Simulation summary

compound & space group & functional & result \\
\hline
Ag1 Bi1 Cl5 Na1 & C2/c, monoclinic & r2SCAN+rVV10 & field gradient Vzz (Na) -0.84 ×10²¹ V/m²; field gradient's asymmetry (Na) 0.97; quadrupole coupling size (Na) 2.12 MHz; highest NQR line (Na) 1.22 MHz; field gradient Vzz (Ag) 3.35 ×10²¹ V/m²; field gradient's asymmetry (Ag) 0.22 \\
Cl4 Cs1 Li1 Na2 & Cmcm, orthorhombic & r2SCAN+rVV10 & field gradient Vzz (Cs) 4.98 ×10²¹ V/m²; field gradient's asymmetry (Cs) 0.53; quadrupole coupling size (Cs) 0.413 MHz; highest NQR line (Cs) 0.086 MHz; field gradient Vzz (Na) 0.24 ×10²¹ V/m²; field gradient's asymmetry (Na) 0.12 \\
Al1 Ca1 Cu1 Pd1 & R3m, rhombohedral & r²SCAN & field gradient Vzz (Ca) -3.49 ×10²¹ V/m²; field gradient's asymmetry (Ca) 0.00; quadrupole coupling size (Ca) 3.45 MHz; highest NQR line (Ca) 0.738 MHz; field gradient Vzz (Pd) 8.96 ×10²¹ V/m²; field gradient's asymmetry (Pd) 0.00 \\
Fe1 La2 N1 Zn1 & P4/mmm, tetragonal & r²SCAN & field gradient Vzz (La) -22.4 ×10²¹ V/m²; field gradient's asymmetry (La) 0.03; quadrupole coupling size (La) 111 MHz; highest NQR line (La) 23.9 MHz; field gradient Vzz (Fe) -7.20 ×10²¹ V/m²; field gradient's asymmetry (Fe) 0.00 \\